Computed values

| crystal | symmetry | system | method | work of adhesion to Al(001) (r2SCAN+rVV10) [J/m2] |
|---|---|---|---|---|
| monoclinic Ca2HfGeO6 | #14 | partner: Al(001) | r2SCAN+rVV10 | 1.54 |